{"formula": "Pd5GaAs", "sg": "P4/mmm", "case": "(201) surface", "xc": "DFT (r2SCAN)", "E_surf [J m-2]": 1.4}
{"formula": "(100)-oriented spinel nickel germanate surface", "xc": "r2SCAN+U+rVV10", "E_surf [J m-2]": 1.9}
{"formula": "(100)-oriented TaPt3 surface", "sg": "P21/m", "xc": "DFT (r2SCAN)", "E_surf [J m-2]": 2.0}
{"formula": "(221)-oriented Pd5InAl2 surface", "sg": "Cmmm", "xc": "DFT (r2SCAN)", "E_surf [J m-2]": 1.3}
{"formula": "(110)-oriented ordered Hg0.5Zn0.5S surface", "sg": "I-42d", "xc": "DFT (r2SCAN)", "E_surf [J m-2]": 0.4}
{"formula": "TiTaRe2", "sg": "Fm-3m", "case": "(111) surface", "xc": "DFT (r2SCAN)", "E_surf [J m-2]": 3.6}
{"formula": "(01-1)-oriented NaLi3Nb8O22 surface", "sg": "P1", "xc": "DFT (r2SCAN)", "E_surf [J m-2]": 0.8}
{"formula": "(10-2)-oriented Ni3RhGe4 surface", "sg": "P21/m", "case": "no spin", "xc": "RPBE", "E_surf [J m-2]": 1.1}
{"formula": "(01-12)-oriented Ti2VC3 surface", "sg": "P-3m1", "xc": "DFT (r2SCAN)", "E_surf [J m-2]": 1.5}
{"formula": "Fe13Ge3", "sg": "Pm-3m", "case": "(111) surface", "xc": "DFT (r2SCAN)", "E_surf [J m-2]": 2.1}
{"formula": "(30-1)-oriented Cu2Ga2TeSe3 surface", "sg": "C2", "xc": "r2SCAN+rVV10", "E_surf [J m-2]": 0.6}
{"formula": "(001)-oriented Tl2TiO3 surface", "sg": "Pnma", "xc": "DFT (r2SCAN)", "remark": "perhaps lowered by a distortion", "E_surf [J m-2]": 0.3}
{"formula": "(321)-oriented LaCu3Ni4O12 surface", "sg": "Im-3", "xc": "DFT (r2SCAN)", "E_surf [J m-2]": 1.5}
{"formula": "(20-1)-oriented tantalum diphosphide surface", "sg": "C2/m", "xc": "DFT (r2SCAN)", "E_surf [J m-2]": 1.6}
{"formula": "(11-20)-oriented silicon monotelluride surface", "sg": "R3m", "xc": "r2SCAN+rVV10", "E_surf [J m-2]": 0.5}
{"formula": "(011)-oriented tetraphosphorus hexaoxide surface", "sg": "P21/m", "xc": "r2SCAN+rVV10", "E_surf [J m-2]": 0.1}
{"formula": "(10-11)-oriented Ru3Rh surface", "sg": "P63/mmc", "xc": "DFT (r2SCAN)", "E_surf [J m-2]": 3.1}
{"formula": "(10-2)-oriented SiC6As2H18Cl4 surface", "sg": "P21/c", "xc": "r2SCAN+rVV10", "E_surf [J m-2]": 0.1}
{"formula": "(01-15)-oriented (SF6)(SeF6)7 surface", "sg": "R-3", "xc": "r2SCAN+rVV10", "E_surf [J m-2]": 0.1}
{"formula": "Hf4Ru5In", "sg": "R-3m", "case": "(11-23) surface", "xc": "DFT (r2SCAN)", "E_surf [J m-2]": 2.6}
{"formula": "(42-1)-oriented ordered BeTe0.6Se0.4 surface", "sg": "C2", "xc": "r2SCAN+rVV10", "E_surf [J m-2]": 0.6}
{"formula": "Ba2Sc2O5", "sg": "Pbam", "case": "(110) surface", "xc": "DFT (r2SCAN)", "E_surf [J m-2]": 0.8}
{"formula": "(102)-oriented CuZn2InSe4 surface", "sg": "I-4", "xc": "r2SCAN+rVV10", "E_surf [J m-2]": 0.6}
{"formula": "(221)-oriented Mn3CoSi surface", "sg": "P213", "xc": "DFT (r2SCAN)", "E_surf [J m-2]": 1.9}